Computed values

## Ti5VSn2O2 (Amm2), at 9 gigapascals
GGA-PBEsol results
volume: 13.6 Å³/atom